4H-CSi (No. 186), arsenic substituting for silicon, substitutional site 2a, coordination number 4 with C ligands, mean bond length at the site 1.88 Å / r2SCAN with HSE06 band edges + a hydrogenic model with r2SCAN's band mass (remark: the host's gap may be too narrow; this method missed its lab check) / trap level Et − Ev (+1/0) 3.09 eV / trap depth Ec − Et (+1/0) 0.05 eV [observed: CSi (4H, P63mc): defect level below the conduction band 0.127 eV (for As, donor, cubic site), defect level below the conduction band 67 meV (for As, donor, hexagonal site, Hall effect)]
the reaction TiCpCl* → TiCl* + (Cp)* on N/Ti-terminated TiN(100) / rev-vdW-DF2 (remark: this method puts whole depositions too far uphill) / surface reaction energy ΔE, each adsorbate in its own cell 1.95 eV
gaseous BrF2, name: bromine difluoride / ωB97M-V//ωB97X-D3(BJ) (remark: not checked against measurements) / first vertical ionization energy 12.07 eV / adiabatic ionization energy 10.49 eV / E(neutral) − E(anion) with both at the neutral equilibrium geometry 3.62 eV / electron affinity E(optimized neutral) − E(optimized anion) 4.51 eV / negative-ion vertical detachment energy 4.83 eV
gas-phase reaction SiMe3(NHiPr) → SiHMe3 + HN=CMe2 / transition-state theory on ωB97M(2)//PBE0-D3(BJ) (remark: not checked against measurements) / base-10 logarithm of the high-pressure limiting rate constant (in s⁻¹) at 200 °C -22.9 / base-10 logarithm of the high-pressure limiting rate constant (in s⁻¹) at 300 °C -16.6 / base-10 logarithm of the high-pressure limiting rate constant (in s⁻¹) at 400 °C -12.3
epsilon-CoSi / r2SCAN+rVV10//rev-vdW-DF2 / formation enthalpy at 298 K including harmonic vibrational contributions -0.511 eV atom⁻¹
the gas-phase dissociation SF5Cl⁺ → SF4Cl + F⁺ / ωB97M-V//ωB97X-D3(BJ) (remark: not checked against measurements) / 0 K dissociation energy 9.52 eV
a-Ga-Zn-O (cation ratio Ga:Zn = 2:1), Zn atom (bonded to 5 O; 3.75 Å from the defect) at an O vacancy (charge 0; the missing O was bonded to 3 Ga; nearest metals Ga at 1.6 Å, Ga at 1.7 Å, Ga at 2.4 Å, Ga at 2.8 Å and Zn at 3.1 Å) / LAK on r2SCAN geometries (remark: such values missed their lab check; a learned potential made the glass; includes a lasting rearrangement of the glass) / ⁶⁷Zn quadrupolar coupling constant C_Q 29.4 MHz
Ru(Me-amd)2(CO) adsorbed on Ru(0001), Me-amd: N,N'-dimethylacetamidinate / optB88-vdW//rev-vdW-DF2 (remark: the same calculation in rev-vdW-DF2 missed its lab check) / ΔE_form, energy zero set by solid Ru and CH₄, NH₃, H₂O and H₂ gases 7.14 eV
bare Cu(111), RuO4 adsorbed on a full inhibitor layer of butylphosphonic acid (bound by BuPO3H2 → PC4H10O3* + ½ H2; 5.4 per nm²), less one molecule per cell,, 1.48 nm² cell / rev-vdW-DF2//r2SCAN+rVV10 (remark: not checked against measurements; it binds more strongly between the inhibitors; the adsorbed precursor is ionized, so this holds only at about one per cell; the reference layer relaxed to a lower form) / molecular E_ads, negative for exothermic adsorption -0.64 eV
a-In-Ga-O (cation ratio In:Ga = 1:2), In atom (bonded to 5 O; 3.31 Å from the defect) at an O vacancy (charge 0; the missing O was bonded to 1 In and 2 Ga; nearest metals Ga at 1.6 Å, Ga at 1.7 Å, In at 2.2 Å, In at 3.3 Å and Ga at 3.5 Å) / DFT (r2SCAN) (remark: not checked against measurements; a learned potential made the glass; with the core hole its sign may differ) / initial-state In 1s core-level binding energy shift relative to the In average in the defect-free film 0.14 eV / initial-state indium 1s core-electron binding energy minus that of the same atom without the defect -0.14 eV
an N dangling bond (backed by two Si) near the interface of nitrided SiO2 on Si(110), 0.2 Å into the Si from interface 2 / DFT (r2SCAN) (remark: one site in one model; one charge is only metastable; the defect moves or rebonds away from this site; the same calculation in HSE06 failed its lab check) / trap energy ET − EV for the 0/-1 transition, referenced to the Si valence band 1.12 eV
amorphous In-Ga-Zn-O (In:Ga:Zn = 4:1:1), O atom (bonded to 1 In and 2 Ga at 1.88 to 2.13 Å), no defects, quench #2 / LAK on r2SCAN geometries (remark: such values missed their lab check; a learned potential made the glass) / C_Q(¹⁷O) 5.43 MHz
surface reaction CHCHCHCHCHO* + O* ⟶ CHCHCHCHCO* + OH* on the Co(0001) slab / harmonic transition-state theory on optB88-vdW//rev-vdW-DF2 (remark: the same calculation in rev-vdW-DF2 missed its lab check on barriers) / log10(kf/s⁻¹) at 200 °C, per site at unit coverages 1.8 / log10(kf/s⁻¹) at 300 °C, per site at unit coverages 3.8 / log10(kf/s⁻¹) at 400 °C, per site at unit coverages 5.2 / log10 of the reverse reaction rate per site in s⁻¹ at unit coverages and 300 °C 4.7
the product complex of the gas-phase silylation ZrCl4 + SiH2Cl2 → Zr(SiHCl2)Cl3 + HCl, singlet / ωB97X-D3(BJ) / ΔS(298 K, 1 bar) relative to separated reactants -142.5 J/(mol K) / Zr···Cl separation in the additional bonding contact between the reactants 2.73 Å / Mayer bond order of the additional Zr–Cl bond between the two reactants 0.39 / Hirshfeld partial charge summed over the first reactant's atoms -0.09 e
methylated amorphous SiO₂ with 2.8 × 10¹⁴ Si-CH₃/cm² and 1.4 × 10¹⁴ OH/cm² (SiOCH model), bis(ethylcyclopentadienyl)ruthenium adsorbed on a full inhibitor layer of bis(dimethylamino)dimethylsilane (bound by SiMe2(NMe2)2 + H* → SiC4H12N* + C2H7N; 0.7 per nm²), in-plane cell area 1.45 nm² / ωB97M-V//r2SCAN+rVV10 (remark: not checked against measurements; one patch of a glass that a learned potential made; the slab may have a lower form) / molecular E_ads, negative for exothermic adsorption -0.88 eV
bare RuAl (110) substrate, Cl atom (in Cl2MoO2; bonded to Mo) of reacted MoO2Cl2 (split into Cl2MoO (on Al and Ru) and O (on Al and Ru)), areal coverage of 1.00 per square nanometer / r2SCAN+rVV10 (remark: other products may be lower) / Cl-Mo bond distance 2.29 Å / height above the topmost non-hydrogen atom of the adsorbate-free surface 3.7 Å